Simulation summary

Formula; Space group; Method; Remark; Result
dibarium trisilicate; P21; DFT-PBEsol; without LO-TO splitting; highest zone-center phonon frequency 1132 cm-1
NiMn4Nb5; P4/mmm; DFT (LDA); -; density of states within about 0.2 eV of the Fermi level 0.701 states/eV per atom
InPt2; P63/mmc; DFT-PBEsol; -; formation energy -0.3 eV/atom
MoKRbCl4Br2; C2; DFT-PBEsol; -; "density of states within about 0.2 eV of the Fermi level 0.586 states/eV per atom; spin polarisation near the Fermi level 100 %; largest spin moment on one atom 1.425 μB"